When ZnSiO3 [Cm] is calculated with GGA-PBEsol, the shortest distance from Zn to another atom is 1.823 Å.